Relaxed structures from a DFT study of interstitial Ti in Mg3CdTe4 (P-43m)

They can include metastable forms and reference structures, such as a clean host or a free molecule. Learned potentials proposed many of the starting structures, and made any amorphous part.

A periodic cell (Cd12Mg36Te48Ti, charge +4), relaxed in r2SCAN+rVV10:
97
Lattice="6.4584 12.9167 6.4584 6.4584 6.4584 -12.9167 -6.4584 12.9167 -6.4584" pbc="T T T"
Te 1.711 21.086 -17.658
Mg 3.225 19.116 -16.146
Ti 3.231 22.61 -16.136
Te 4.782 14.552 -14.59
Te 4.751 21.082 -14.617
Te 1.581 17.713 -14.519
Cd 6.407 12.969 -12.965
Mg 3.204 16.098 -12.934
Cd -0.05 19.34 -12.89
Mg 3.217 22.597 -12.644
Te 4.803 11.317 -11.332
Te 1.626 14.546 -11.288
Te -1.667 17.714 -11.29
Te 4.774 17.73 -11.304
Te 4.859 24.235 -11.254
Te 8.112 27.466 -11.259
Te 1.579 20.954 -11.239
Mg 6.204 9.69 -9.689
Mg 3.184 12.898 -9.712
Mg -0.025 16.13 -9.74
Mg 6.476 16.204 -9.689
Mg 3.244 19.367 -9.656
Mg 6.451 29.004 -9.683
Mg 6.43 22.602 -9.625
Mg 3.229 25.793 -9.612
Te 8.165 11.218 -8.156
Te 4.809 14.567 -8.172
Te 4.792 8.047 -8.069
Te 1.636 11.258 -8.122
Te -1.606 14.509 -8.118
Te 1.629 17.682 -8.113
Te 8.101 17.781 -8.109
Te 4.8 20.998 -8.071
Te 11.26 21.085 -8.112
Te 1.623 24.167 -8.055
Te 8.076 24.2 -8.087
Te 4.815 27.461 -8.086
Cd 0.314 19.7 -6.765
Mg -3.233 16.151 -6.709
Mg 3.18 9.666 -6.476
Cd 0.041 12.869 -6.513
Mg 3.272 16.163 -6.463
Mg 9.666 16.194 -6.464
Cd 6.461 19.388 -6.453
Cd 6.447 25.833 -6.46
Mg 3.253 22.616 -6.426
Mg 9.622 22.606 -6.445
Cd 6.186 13.228 -6.192
Te -1.601 11.258 -4.873
Te 1.677 14.504 -4.882
Te 1.627 8.081 -4.833
Te 4.822 11.23 -4.849
Te 8.166 14.542 -4.805
Te 4.866 17.712 -4.836
Te 11.272 17.733 -4.771
Te 1.665 21.008 -4.759
Te 8.076 21.011 -4.818
Te 4.835 24.204 -4.819
Te -1.705 17.675 -4.744
Mg 3.205 6.431 -3.278
Mg -0.02 9.634 -3.254
Mg 0.002 22.651 -3.257
Mg 3.227 25.842 -3.286
Mg 6.457 9.706 -3.198
Mg 3.275 12.914 -3.238
Mg 0.267 16.14 -3.238
Mg 6.495 16.148 -3.218
Mg 3.305 19.337 -3.234
Mg 9.625 19.375 -3.233
Mg 6.434 22.591 -3.238
Te 1.58 4.858 -1.656
Te 4.761 8.095 -1.662
Te 1.641 11.261 -1.706
Te 4.849 14.538 -1.665
Te 8.094 17.74 -1.629
Te 1.665 17.781 -1.601
Te 4.824 21.004 -1.639
Te -1.585 21.064 -1.59
Te 1.687 24.191 -1.644
Mg 3.251 9.735 0.002
Cd 6.46 12.924 -0.002
Mg 3.297 16.147 -0.035
Mg 9.669 16.129 -0.02
Cd 0.034 19.408 0.034
Cd 6.454 19.37 -0.017
Mg 3.231 22.549 0.001
Cd 0.296 12.652 0.264
Te 1.595 8.136 1.582
Te 4.81 11.32 1.641
Te 8.09 14.547 1.62
Te 1.633 14.636 1.624
Te 4.827 17.744 1.617
Mg 3.233 6.734 3.234
Mg 3.215 12.969 3.212
Mg 6.466 16.148 3.165
Mg 3.217 19.323 3.219
Cd 6.13 12.615 6.131

A periodic cell (Cd12Mg36Te48Ti, charge +2, atomic moments summing to 1.6 μB), relaxed in r2SCAN+rVV10:
97
Lattice="6.4584 12.9167 6.4584 6.4584 6.4584 -12.9167 -6.4584 12.9167 -6.4584" pbc="T T T"
Mg 3.035 19.245 -15.975
Te 1.521 17.636 -14.445
Mg 3.222 22.62 -12.965
Cd 6.413 12.998 -12.934
Mg 3.223 16.106 -12.856
Cd 6.436 25.909 -12.878
Cd -0.044 19.385 -12.848
Te 4.867 11.252 -11.337
Te -1.675 17.718 -11.258
Te 4.824 17.753 -11.298
Te 1.652 21.029 -11.311
Te 4.832 24.178 -11.326
Te 1.599 14.52 -11.247
Mg 3.31 12.925 -9.757
Mg 6.498 9.69 -9.712
Mg 6.465 16.143 -9.702
Mg -0.008 16.156 -9.673
Mg 3.238 19.396 -9.7
Mg 6.445 22.602 -9.688
Mg 3.22 25.806 -9.721
Mg 9.676 25.829 -9.697
Mg 6.4 29.023 -9.703
Te 1.771 11.143 -8.251
Te 4.877 8.058 -8.148
Te 8.098 11.29 -8.128
Te 4.808 14.562 -8.097
Te 1.632 17.749 -8.123
Te 8.089 17.73 -8.115
Te 4.81 21.018 -8.09
Te 1.628 24.196 -8.113
Te 8.087 24.198 -8.108
Te 4.791 27.439 -8.108
Te -1.641 14.548 -7.945
Cd 0.208 12.706 -6.694
Mg -3.408 16.34 -6.612
Mg 3.316 9.634 -6.471
Cd 6.481 12.939 -6.481
Mg 9.694 16.143 -6.495
Mg 3.2 16.163 -6.487
Cd 6.436 19.345 -6.492
Cd 0.021 19.407 -6.521
Mg 3.212 22.615 -6.466
Mg 9.673 22.593 -6.486
Cd 6.446 25.825 -6.483
Te 1.602 8.15 -4.873
Te 4.819 11.313 -4.858
Te -1.648 11.462 -4.856
Te -4.69 14.531 -4.871
Ti -1.593 14.513 -4.889
Te 1.461 14.555 -4.855
Te -1.609 17.62 -4.87
Te 11.298 17.744 -4.852
Te 8.097 20.969 -4.869
Te 8.115 14.556 -4.847
Te 4.794 17.722 -4.837
Te 1.616 21.001 -4.835
Te 4.809 24.218 -4.82
Mg 3.216 6.528 -3.292
Mg -0.018 9.731 -3.256
Mg 6.457 9.707 -3.254
Mg 3.21 12.924 -3.258
Mg 6.464 16.14 -3.261
Mg -3.228 19.359 -3.263
Mg 3.272 19.425 -3.255
Mg 9.684 19.355 -3.256
Mg 6.433 22.545 -3.324
Mg -0.03 22.614 -3.279
Mg 3.211 25.833 -3.228
Mg 0.134 16.341 -3.062
Te 1.522 4.937 -1.762
Te -1.624 14.541 -1.788
Te -1.669 8.148 -1.677
Te 4.81 8.106 -1.658
Te 1.617 11.303 -1.677
Te 4.809 14.551 -1.68
Te 8.091 17.734 -1.658
Te -1.637 20.998 -1.684
Te 1.622 24.192 -1.674
Te 4.832 21.056 -1.624
Te 1.738 17.856 -1.535
Mg 3.215 9.718 -0.037
Cd 0.018 12.902 -0.003
Cd 6.456 12.918 -0.032
Mg 3.272 16.118 0.021
Mg 9.673 16.136 -0.024
Cd 6.464 19.369 -0.034
Mg 3.205 22.642 -0.03
Te 1.654 8.093 1.608
Te 4.806 11.301 1.597
Te 8.098 14.545 1.626
Te 1.615 14.559 1.616
Te 4.825 17.763 1.617
Te 1.662 21.058 1.644
Mg 3.213 12.909 3.212
Mg 6.418 16.121 3.169
Te 4.822 14.549 4.808
Cd 6.446 12.889 6.402

A periodic cell (Cd12Mg36Te48Ti, atomic moments summing to 1.6 μB), relaxed in r2SCAN+rVV10:
97
Lattice="6.4584 12.9167 6.4584 6.4584 6.4584 -12.9167 -6.4584 12.9167 -6.4584" pbc="T T T"
Te 1.702 20.989 -17.446
Mg 3.243 19.338 -15.894
Te 4.75 14.576 -14.554
Te 1.556 17.671 -14.497
Te 4.862 21.039 -14.472
Te 4.739 27.45 -14.541
Mg 3.146 9.735 -12.853
Cd 6.422 12.981 -12.921
Mg 3.168 16.128 -12.859
Cd -0.028 19.378 -12.903
Cd 6.445 19.367 -12.853
Mg 3.196 22.611 -12.888
Cd 6.406 25.843 -12.917
Te 4.822 11.302 -11.282
Te 8.067 14.568 -11.268
Te -1.691 17.742 -11.268
Te 4.788 17.727 -11.252
Te 1.61 21.002 -11.262
Te 8.063 21.02 -11.267
Te 4.79 24.201 -11.262
Te 1.577 14.523 -11.243
Te 7.995 27.448 -11.214
Mg 6.305 29.198 -9.807
Mg 3.222 12.915 -9.675
Mg 9.65 12.883 -9.702
Mg 6.435 16.148 -9.651
Mg -0.014 16.192 -9.708
Mg 9.621 19.325 -9.701
Mg 3.203 19.376 -9.658
Mg 6.416 22.602 -9.667
Mg 3.199 25.844 -9.674
Mg 9.602 25.818 -9.655
Mg 6.385 9.716 -9.615
Te 11.032 21.202 -8.256
Te 4.776 8.05 -8.097
Te 1.643 11.228 -8.117
Te 8.061 11.29 -8.061
Te 4.796 14.55 -8.072
Te 1.594 17.74 -8.071
Te 8.069 17.718 -8.056
Te 4.783 21.017 -8.062
Te 1.609 24.196 -8.089
Te 4.795 27.518 -8.134
Te -1.574 14.494 -8.038
Te 8.008 24.214 -8.048
Mg 3.241 9.668 -6.456
Ti -3.52 12.992 -6.533
Mg -3.441 16.083 -6.526
Cd 6.46 19.396 -6.451
Cd 6.358 25.873 -6.463
Cd 0.169 12.91 -6.445
Cd 6.465 12.958 -6.427
Mg 3.22 16.163 -6.449
Mg 9.766 16.243 -6.36
Cd -0.072 19.362 -6.448
Mg 3.195 22.621 -6.422
Te 11.447 17.958 -5.056
Te -1.716 11.328 -4.868
Te -1.754 17.696 -4.91
Te 1.585 8.124 -4.838
Te 4.811 11.293 -4.826
Te 1.643 14.588 -4.767
Te 8.103 14.585 -4.816
Te 4.812 17.747 -4.822
Te 1.588 20.984 -4.837
Te 8.063 21.014 -4.78
Te 4.715 24.29 -4.794
Mg 9.766 19.279 -3.356
Mg -0.094 16.181 -3.269
Mg 6.388 22.652 -3.286
Mg 3.179 6.49 -3.236
Mg -0.043 9.679 -3.214
Mg 6.435 9.693 -3.227
Mg 3.22 12.901 -3.211
Mg 6.442 16.144 -3.228
Mg 3.186 19.357 -3.241
Mg -0.086 22.527 -3.246
Mg 3.033 25.886 -3.165
Te 1.525 4.871 -1.693
Te 1.555 17.75 -1.667
Te 8.126 17.73 -1.685
Te 4.853 20.97 -1.703
Te 4.787 8.103 -1.644
Te 1.582 11.285 -1.635
Te 4.787 14.563 -1.635
Te 1.699 23.91 -1.615
Cd 0.75 1.202 -1.194
Cd 6.513 19.376 -0.091
Mg 3.192 9.688 -0.006
Cd 6.422 12.915 -0.021
Mg 9.662 16.138 -0.018
Mg 3.149 16.151 -0.035
Mg 3.244 22.357 0.035
Te 4.712 17.872 1.496
Te 4.801 11.275 1.63
Te 7.998 14.607 1.607
Mg 6.29 16.29 3.082

A periodic cell (Cd12Mg36Te48Ti, charge -1, atomic moments summing to 2 μB), relaxed in r2SCAN+rVV10:
97
Lattice="6.4584 12.9167 6.4584 6.4584 6.4584 -12.9167 -6.4584 12.9167 -6.4584" pbc="T T T"
Te 1.668 20.961 -17.505
Mg 3.247 19.329 -15.992
Te 4.8 14.549 -14.556
Te 4.787 27.468 -14.551
Te 1.577 17.695 -14.504
Mg 3.196 9.702 -12.851
Cd 6.425 12.945 -12.891
Mg 3.226 16.143 -12.912
Cd -0.042 19.403 -12.941
Cd 6.476 19.372 -12.89
Mg 3.219 22.591 -12.919
Cd 6.419 25.822 -12.932
Te 1.665 14.518 -11.299
Te 8.088 14.562 -11.265
Te -1.651 17.75 -11.29
Te 4.829 17.735 -11.272
Te 1.625 21.001 -11.284
Te 4.815 24.169 -11.277
Te 4.82 11.288 -11.239
Te 8.002 27.392 -11.202
Mg 0.131 16.243 -9.785
Mg 6.353 29.174 -9.788
Mg -0.044 9.754 -9.692
Mg 6.457 16.148 -9.654
Mg 9.675 19.33 -9.696
Mg 3.26 19.407 -9.684
Mg 6.478 22.607 -9.68
Mg 3.236 25.829 -9.685
Mg 9.651 25.795 -9.656
Mg 6.455 9.701 -9.63
Mg 3.191 12.89 -9.632
Te -1.574 14.674 -8.295
Te 11.113 21.116 -8.177
Te 4.769 8.105 -8.107
Te 8.095 11.307 -8.066
Te 4.81 14.546 -8.082
Te 8.102 17.716 -8.062
Te 1.671 17.782 -8.085
Te 4.84 21.028 -8.076
Te 1.635 24.184 -8.104
Te 4.831 27.487 -8.128
Te 1.534 11.336 -8.025
Te 8.061 24.199 -8.041
Mg 3.192 9.718 -6.484
Ti -3.222 13.025 -6.527
Mg -3.346 16.04 -6.538
Mg 3.216 16.136 -6.452
Cd -0.04 19.355 -6.455
Mg 3.242 29.043 -6.479
Cd -0.19 12.993 -6.412
Cd 6.476 12.954 -6.432
Mg 9.793 16.234 -6.36
Cd 6.494 19.392 -6.441
Mg 3.241 22.62 -6.433
Cd 6.397 25.848 -6.447
Te 11.463 17.925 -5.023
Te -1.711 17.699 -4.902
Te 1.638 20.974 -4.854
Te 1.649 8.088 -4.833
Te 4.82 11.284 -4.84
Te 1.595 14.54 -4.839
Te 8.128 14.572 -4.817
Te 4.836 17.724 -4.837
Te 8.079 21.022 -4.761
Te 4.74 24.279 -4.786
Te -1.757 11.139 -4.75
Mg 3.201 12.906 -3.261
Mg -0.055 16.154 -3.284
Mg 9.795 19.29 -3.348
Mg 3.215 6.447 -3.214
Mg 0.031 9.639 -3.206
Mg 6.454 9.687 -3.242
Mg 6.478 16.144 -3.229
Mg 3.226 19.346 -3.246
Mg -3.223 19.352 -3.246
Mg 0.029 22.543 -3.212
Mg 3.047 25.929 -3.177
Te 4.789 14.554 -1.677
Te 1.589 17.735 -1.671
Te 8.158 17.728 -1.682
Te 4.885 20.936 -1.683
Te 1.558 4.86 -1.648
Te 4.814 8.1 -1.644
Te 1.638 11.269 -1.629
Te -1.589 14.555 -1.599
Te 1.764 23.933 -1.568
Cd 0.908 1.167 -1.182
Cd 6.419 12.904 -0.057
Cd 6.537 19.348 -0.056
Mg 3.237 9.68 0.017
Mg 3.2 16.151 -0.037
Mg 3.253 22.317 0.056
Te 4.776 17.812 1.546
Te 4.859 11.257 1.649
Te 1.651 14.551 1.633
Te 7.999 14.595 1.553
Mg 6.357 16.215 3.158

A periodic cell (Cd12Mg36Te48Ti, charge +1, atomic moments summing to 2.1 μB), relaxed in r2SCAN+rVV10:
97
Lattice="6.4584 12.9167 6.4584 6.4584 6.4584 -12.9167 -6.4584 12.9167 -6.4584" pbc="T T T"
Mg 3.093 19.249 -16.021
Te 4.8 14.588 -14.573
Te 1.543 17.669 -14.457
Mg 3.238 22.597 -12.963
Cd 6.424 12.976 -12.916
Mg 3.229 16.121 -12.869
Cd -0.038 19.396 -12.863
Cd 6.433 25.886 -12.877
Te 4.856 11.255 -11.31
Te 1.614 14.528 -11.258
Te -1.66 17.727 -11.265
Te 4.838 17.753 -11.297
Te 1.656 21.02 -11.297
Te 4.822 24.177 -11.308
Te 8.104 27.498 -11.266
Mg 6.505 9.678 -9.708
Mg 3.286 12.922 -9.73
Mg 6.471 16.145 -9.697
Mg -0.005 16.151 -9.674
Mg 3.242 19.381 -9.696
Mg 6.453 22.598 -9.691
Mg 3.22 25.809 -9.706
Mg 9.68 25.83 -9.688
Mg 6.416 29.038 -9.689
Te 1.719 11.199 -8.189
Te 4.854 8.079 -8.132
Te 8.101 11.281 -8.11
Te 4.823 14.558 -8.097
Te 1.644 17.738 -8.113
Te 8.095 17.733 -8.1
Te 4.819 21.013 -8.091
Te 1.631 24.192 -8.1
Te 8.089 24.194 -8.103
Te 4.798 27.444 -8.099
Te -1.658 14.57 -8.027
Cd 0.136 12.781 -6.606
Mg -3.354 16.282 -6.595
Mg -3.244 9.708 -6.467
Mg 3.287 9.659 -6.464
Cd 6.478 12.928 -6.471
Mg 3.216 16.149 -6.47
Mg 9.697 16.142 -6.476
Cd 0.014 19.362 -6.483
Cd 6.448 19.357 -6.476
Mg 3.219 22.602 -6.461
Mg 9.684 22.596 -6.478
Cd 6.452 25.825 -6.472
Te 1.619 8.131 -4.852
Ti -1.574 14.493 -4.896
Te 4.831 11.297 -4.839
Te -1.665 11.366 -4.817
Te -4.712 14.539 -4.85
Te 1.562 14.573 -4.815
Te 8.109 14.555 -4.832
Te -1.615 17.636 -4.85
Te 4.811 17.73 -4.83
Te 11.3 17.747 -4.845
Te 1.624 20.995 -4.83
Te 8.102 20.986 -4.85
Te 4.813 24.206 -4.823
Mg 3.228 6.508 -3.267
Mg -3.215 19.338 -3.253
Mg -0.011 22.601 -3.252
Mg 6.444 22.567 -3.288
Mg -0.009 9.718 -3.241
Mg 6.464 9.692 -3.24
Mg 3.22 12.916 -3.242
Mg 6.461 16.142 -3.243
Mg 3.261 19.406 -3.242
Mg 9.689 19.359 -3.245
Mg 3.221 25.832 -3.224
Mg 0.132 16.277 -3.111
Te -1.623 14.541 -1.755
Te 1.547 4.916 -1.722
Te 1.641 11.279 -1.655
Te 4.818 14.548 -1.656
Te -1.64 20.996 -1.667
Te 1.631 24.189 -1.657
Te 4.83 8.09 -1.64
Te 8.093 17.737 -1.646
Te 4.831 21.039 -1.626
Te 1.707 17.831 -1.549
Mg 3.234 9.691 -0.011
Cd 0.012 12.914 -0.032
Cd 6.459 12.915 -0.015
Mg 3.259 16.127 0.02
Mg 9.677 16.14 -0.011
Cd 6.465 19.376 -0.017
Cd 0.02 25.827 -0.024
Te 1.657 8.084 1.631
Te 4.821 11.286 1.619
Te 1.625 14.548 1.622
Te 8.096 14.545 1.632
Te 4.826 17.758 1.626
Mg 3.224 12.907 3.22
Mg 6.431 16.129 3.192
Te 4.828 14.544 4.817

A periodic cell (Cd12Mg36Te48Ti, charge +3, atomic moments summing to 0.9 μB), relaxed in r2SCAN+rVV10:
97
Lattice="6.4584 12.9167 6.4584 6.4584 6.4584 -12.9167 -6.4584 12.9167 -6.4584" pbc="T T T"
Te 1.674 21.024 -17.699
Mg 3.222 19.148 -16.146
Te 4.795 14.557 -14.573
Te 4.788 21.031 -14.585
Te 1.589 17.718 -14.509
Te 4.871 27.516 -14.501
Cd 6.424 12.938 -12.94
Mg 3.211 16.109 -12.919
Cd -0.038 19.36 -12.886
Cd 6.49 25.852 -12.873
Mg 3.218 22.605 -12.736
Te 4.81 11.298 -11.312
Te 1.63 14.544 -11.279
Te -1.657 17.72 -11.281
Te 4.782 17.74 -11.292
Te 4.848 24.217 -11.261
Te 8.111 27.467 -11.251
Te 1.599 20.978 -11.249
Mg 6.279 9.673 -9.689
Mg 3.201 12.9 -9.707
Mg -0.019 16.131 -9.722
Mg 6.478 16.198 -9.689
Mg 3.232 19.374 -9.66
Mg 9.677 19.404 -9.695
Mg 0.003 22.613 -9.659
Mg 9.683 25.792 -9.686
Mg 6.455 29.017 -9.67
Mg 6.435 22.604 -9.638
Mg 3.232 25.797 -9.631
Te 4.82 14.562 -8.158
Te 4.798 8.059 -8.068
Te 1.646 11.261 -8.109
Te 8.124 11.269 -8.13
Te -1.611 14.524 -8.106
Te 1.634 17.69 -8.102
Te 8.1 17.772 -8.091
Te 4.805 21 -8.074
Te 11.263 21.067 -8.102
Te 1.627 24.174 -8.061
Te 8.08 24.197 -8.084
Te 4.813 27.459 -8.083
Cd 12.674 19.151 -6.688
Cd 0.234 19.621 -6.685
Mg -3.228 16.144 -6.633
Mg 3.197 9.668 -6.462
Cd 0.028 12.898 -6.484
Mg 3.271 16.149 -6.456
Mg 9.675 16.184 -6.454
Cd 6.45 25.832 -6.456
Cd 6.459 19.391 -6.445
Mg 3.249 22.612 -6.431
Mg 9.638 22.607 -6.44
Cd 6.279 13.129 -6.281
Te -1.597 11.257 -4.86
Te 1.668 14.529 -4.86
Te 1.634 8.081 -4.822
Te 4.831 11.242 -4.843
Te 8.148 14.545 -4.806
Te -1.67 17.729 -4.78
Te 4.855 17.719 -4.828
Te 11.272 17.734 -4.765
Te 1.661 21.012 -4.766
Te 8.08 21.01 -4.81
Te 4.833 24.201 -4.815
Mg 3.209 6.429 -3.257
Mg 3.235 25.842 -3.262
Mg -0.006 9.646 -3.243
Mg 3.269 12.923 -3.245
Mg 6.478 16.14 -3.219
Ti -3.229 16.151 -3.231
Mg 0.191 16.151 -3.229
Mg 3.286 19.343 -3.223
Mg 9.634 19.375 -3.214
Mg 0.002 22.643 -3.239
Mg 6.442 22.596 -3.229
Te 4.766 8.101 -1.653
Te 1.64 11.279 -1.691
Te 1.598 4.841 -1.64
Te 4.838 14.541 -1.65
Te 8.086 17.729 -1.624
Te 1.658 17.77 -1.6
Te 4.829 21.004 -1.634
Te 1.683 24.192 -1.633
Mg 3.237 9.735 0.007
Cd 6.464 12.926 0.001
Mg 9.675 16.132 -0.007
Mg 3.28 16.151 -0.019
Cd 6.456 19.369 -0.004
Mg 3.237 22.558 0.009
Cd 0.198 12.742 0.18
Te 1.6 8.133 1.594
Te 4.818 11.309 1.643
Te 8.095 14.547 1.632
Te 1.635 14.613 1.633
Te 4.831 17.74 1.633
Mg 3.238 6.7 3.239
Mg 6.471 16.146 3.191

A periodic cell (Cd6Mg18Te24Ti, charge +4), relaxed in r2SCAN+rVV10 with forces of up to 0.14 eV/Å left:
49
Lattice="6.4584 -6.4584 6.4584 6.4584 -6.4584 -6.4584 6.4584 12.9167 0" pbc="T T T"
Te 8.124 -4.853 -4.927
Te 11.287 -1.651 -4.807
Te 8.072 1.674 -4.786
Te 11.299 4.838 -4.794
Mg 6.453 -3.213 -3.53
Mg 9.863 0.177 -3.376
Mg 9.488 6.301 -3.386
Mg 12.865 3.187 -3.231
Mg 6.505 3.325 -3.224
Mg 9.563 -6.3 -3.116
Te 11.381 -4.845 -1.704
Te 17.694 1.624 -1.653
Te 4.773 1.735 -1.707
Te 14.59 4.773 -1.702
Te 4.929 -4.698 -1.562
Te 7.993 -1.701 -1.574
Te 14.592 -1.625 -1.616
Te 11.301 1.622 -1.573
Te 8.069 4.878 -1.557
Cd 12.997 -6.412 0.004
Ti 6.471 -3.2 -0.031
Mg 10.004 -3.189 -0.04
Mg 16.146 -3.209 0.026
Cd 13.002 0.014 -0.007
Cd 19.288 0.007 -0.007
Cd 6.455 0.312 -0.043
Mg 9.693 3.249 -0.045
Mg 16.142 3.205 -0.008
Mg 3.234 3.304 -0.002
Cd 12.933 6.218 -0.027
Cd 6.38 6.506 0.006
Mg 9.394 9.705 -0.048
Te 11.249 -8.018 1.538
Te 8.019 -4.692 1.496
Te 4.914 -1.695 1.491
Te 8.136 1.676 1.64
Te 11.241 4.835 1.632
Te 11.333 -1.557 1.651
Te 14.553 1.7 1.653
Te 8.056 8.081 1.651
Mg 9.72 0.045 3.224
Mg 12.845 3.205 3.214
Mg 6.529 3.303 3.218
Mg 9.651 6.457 3.218
Mg 9.805 -6.572 3.339
Mg 6.457 -3.199 3.458
Te 8.136 -1.571 4.817
Te 11.244 1.668 4.84
Te 14.449 4.892 4.75

A periodic cell (Cd6Mg18Te24Ti, charge +2, atomic moments summing to 1.6 μB), relaxed in r2SCAN+rVV10 with forces of up to 0.13 eV/Å left:
49
Lattice="6.4584 -6.4584 6.4584 6.4584 -6.4584 -6.4584 6.4584 12.9167 0" pbc="T T T"
Te 8.106 -4.834 -4.875
Te 11.263 4.754 -4.87
Te 11.267 -1.648 -4.839
Te 8.072 1.613 -4.823
Mg 9.689 -6.46 -3.273
Mg 6.558 -3.23 -3.255
Mg 9.687 -0.02 -3.263
Mg 12.901 3.177 -3.269
Mg 9.664 6.325 -3.272
Te 11.231 -4.823 -1.661
Te 14.548 -1.671 -1.664
Te 8.087 -1.618 -1.652
Te 4.806 1.633 -1.659
Te 11.247 1.643 -1.664
Te 8.055 4.8 -1.665
Te 14.519 4.825 -1.719
Te 11.291 8.048 -1.652
Cd 13.035 -6.332 -0.175
Cd 12.739 -0.17 -0.172
Mg 16.131 3.225 -0.163
Mg 16.105 -3.288 -0.038
Mg 9.679 -3.204 -0.032
Cd 6.442 0.006 -0.039
Mg 3.242 3.243 -0.031
Mg 9.612 3.183 -0.034
Cd 6.417 6.416 -0.037
Cd 19.211 0.116 0.106
Cd 13.016 6.306 0.102
Mg 9.651 9.675 0.069
Te 14.512 1.592 1.548
Te 11.273 -8.081 1.583
Te 8.058 -4.794 1.58
Te 4.804 -1.624 1.588
Te 11.245 -1.648 1.647
Te 8.048 1.614 1.618
Te 11.207 4.802 1.582
Te 8.052 8.05 1.594
Mg 9.649 -6.351 3.201
Mg 6.423 -3.21 3.175
Mg 12.892 -3.247 3.201
Mg 9.631 -0.008 3.2
Mg 6.429 3.212 3.198
Mg 12.765 3.192 3.181
Ti 16.103 3.209 3.205
Mg 9.632 6.435 3.191
Te 11.268 8.068 4.738
Te 8.07 -1.68 4.791
Te 11.245 1.588 4.8
Te 14.47 4.836 4.8

A periodic cell (Cd6Mg18Te24Ti, charge +2, atomic moments summing to 1.6 μB), relaxed in r2SCAN+rVV10:
49
Lattice="6.4584 -6.4584 6.4584 6.4584 -6.4584 -6.4584 6.4584 12.9167 0" pbc="T T T"
Te 8.077 -4.862 -4.895
Te 11.255 -1.662 -4.825
Te 8.067 1.632 -4.817
Te 11.257 4.806 -4.811
Mg 6.438 -3.227 -3.42
Mg 9.763 0.08 -3.311
Mg 9.582 6.378 -3.298
Mg 9.594 -6.388 -3.181
Mg 6.471 3.25 -3.231
Mg 12.866 3.188 -3.239
Te 11.315 -4.859 -1.682
Te 4.817 -4.804 -1.653
Te 8.097 -1.671 -1.673
Te 4.789 1.65 -1.676
Te 14.551 4.778 -1.679
Te 14.544 -1.658 -1.64
Te 11.28 1.606 -1.604
Te 17.686 1.595 -1.633
Te 8.072 4.827 -1.606
Cd 12.943 -6.456 -0.012
Ti 6.437 -3.2 -0.015
Mg 9.854 -3.237 -0.022
Mg 16.123 -3.24 0.001
Cd 12.946 -0.023 -0.006
Cd 19.306 -0.041 -0.012
Cd 6.434 0.115 -0.029
Mg 3.215 3.238 -0.013
Mg 9.665 3.206 -0.025
Mg 16.117 3.194 -0.004
Cd 12.899 6.282 -0.021
Cd 6.39 6.445 -0.02
Mg 9.487 9.665 -0.028
Te 11.236 -8.062 1.572
Te 8.069 -4.808 1.602
Te 4.765 -1.667 1.623
Te 11.295 -1.621 1.643
Te 8.085 1.618 1.625
Te 14.529 1.642 1.642
Te 11.228 4.808 1.628
Te 8.03 8.051 1.631
Mg 9.683 -0.001 3.217
Mg 6.469 3.242 3.204
Mg 12.849 3.195 3.209
Mg 9.634 6.44 3.217
Mg 9.712 -6.521 3.273
Mg 6.42 -3.242 3.37
Te 8.095 -1.63 4.814
Te 11.24 1.628 4.821
Te 14.477 4.831 4.771

A periodic cell (Cd6Mg18Te24Ti, atomic moments summing to 1.6 μB), relaxed in r2SCAN+rVV10:
49
Lattice="6.4584 -6.4584 6.4584 6.4584 -6.4584 -6.4584 6.4584 12.9167 0" pbc="T T T"
Te 8.065 -4.82 -4.844
Te 11.221 4.832 -4.839
Te 11.28 -1.605 -4.716
Mg 9.529 0.154 -3.401
Mg 12.886 3.222 -3.284
Mg 9.658 -6.424 -3.246
Mg 6.498 -3.211 -3.238
Mg 9.718 6.478 -3.164
Te 14.493 -1.774 -1.819
Te 11.171 1.627 -1.81
Te 11.214 -4.7 -1.654
Te 8.221 -1.643 -1.666
Te 14.551 4.808 -1.665
Te 4.878 -4.791 -1.605
Te 4.8 1.642 -1.599
Te 17.644 1.599 -1.631
Te 8.035 4.839 -1.65
Te 8.057 11.29 -1.575
Ti 11.486 -1.388 -1.415
Cd 12.828 -6.423 -0.076
Mg 16.096 -3.197 -0.073
Cd 6.438 -0.094 -0.083
Mg 9.645 3.174 -0.101
Mg 9.714 -9.631 0.023
Mg 3.236 -3.22 0.009
Cd 19.313 0.015 0.006
Cd 12.854 6.349 -0.022
Cd 6.444 6.468 0.027
Mg 9.492 -3.382 0.146
Mg 3.223 3.261 0.051
Cd 13.099 0.187 0.198
Te 14.408 -4.732 1.513
Te 8.124 1.496 1.508
Te 11.108 -1.768 1.621
Te 11.214 4.739 1.596
Te 8.097 8.102 1.614
Te 11.306 -8.035 1.666
Te 7.938 -4.972 1.72
Te 4.824 -1.627 1.658
Te 14.691 1.822 1.829
Mg 6.539 3.056 3.057
Mg 12.832 -3.207 3.218
Mg 9.655 -0.058 3.224
Mg 9.631 6.401 3.178
Mg 9.664 -6.474 3.291
Mg 6.398 -3.261 3.281
Mg 12.859 3.261 3.294
Te 11.24 1.59 4.829
Te 8.046 -1.647 4.853
